ωB97M-V//ωB97X-D3(BJ) gives gaseous Ni(CO)2(CNMe) (name: dicarbonyl(methyl isocyanide)nickel) a Ni 3d weight in the hole orbital created by vertical ionization of 78 %, a C 2p weight in the hole orbital created by vertical ionization of 7 % and a root-mean-square orbital radius r$_{rms}$ of the electron removed by vertical ionization of 1.2 Å.